DFT results

compound & symmetry & system & functional & remark & result \\
\hline
C$_{12}$H$_{6}$N$_{2}$O$_{2}$S & P2$_{1}$/c & at 2 GPa & rVV10 & doubtful: the cell isn't fully relaxed & hole effective mass (harmonic mean over directions) 2.551 m_0 \\
cubic CaSiO$_{3}$ perovskite & - & -4.5% uniaxial strain along [001] & PBEsol & - & hole effective mass (harmonic mean over directions) 0.874 m_0; strain energy per atom 19.42 meV per atom; σ (uniaxial, tension positive) -15.92 GPa \\
Ti4SnC2Se & P-6m2 & at 5 GPa & r2SCAN & - & atomic volume 13.8 Å³/atom \\
C$_{24}$H$_{22}$N$_{2}$O$_{4}$ & P-1 & at 1.5 GPa & rVV10 & - & lowest optical phonon frequency at Γ (imaginary shown as negative) 41.20 cm-1 \\